First-principles data

Within r²SCAN, HfTi2N3 (P-3m1) is found to have a net magnetization of 0.00 μB/atom. Within r2SCAN, of the electrons alone, at long wavelengths, Ba2IrTaO6 (Fm-3m) is found to have a birefringence δ of 0.000 and an optical refractive index of 2.451. LiHg(BF4)F2 (P1) was studied in r²SCAN, where its computed VBM–CBM gap equals 4.77 eV. Within PBE0, tetragonal ZnNi(CN)4 (P42/mcm) is found to have an E_g (PBE0) of 6.06 eV. orthorhombic LiTi2Al3 (Cmmm) was studied in r²SCAN, where its formation energy per atom equals -0.34 eV atom⁻¹. trigonal Si2IBr (P3m1) was studied in r2SCAN+rVV10, where its mass per unit volume equals 3.78 g/cm³, its ΔE vs. competing phases equals 86 meV atom⁻¹ and its atomization energy per atom equals 3.46 eV atom⁻¹. Within r²SCAN, tetragonal Rb3BaHTe2 (I4mm) is found to have a volume per atom of 38.0 Å³ per atom. Th3HgC (Pm-3m) was studied in r²SCAN, where its net magnetization equals 0.00 μB/atom. La2O2(SO4) (C2/c) was studied in r²SCAN (remark: without LO-TO splitting), where its highest optical phonon frequency at Γ equals 1147 1/cm. Within r2SCAN+rVV10, monoclinic NaSr2Ge2N2 (P21/m) is found to have a formation energy per atom of -0.59 eV atom⁻¹. In2ZrSi3O9 (P63/m) was studied in r²SCAN, where its formation energy per atom equals -2.70 eV atom⁻¹. Within r2SCAN+U, rhombohedral Gd2MgFeO6 (R-3) is found to have a volume per atom of 10.9 Å³ per atom.